Calculations on an IrRu$_2$Si$_3$(101) slab in P4/mmm, no. 123 (slab thickness = 8.4 Å) with DFT (PBEsol) yield a surface energy γ of 2.1 J/m². With MACE-MPA-0 (machine-learned potential), we obtain for the (0001) surface of Mn2Ga2Sn in P-3m1 (9.9 Å film) a surface energy γ of 1.2 J/m².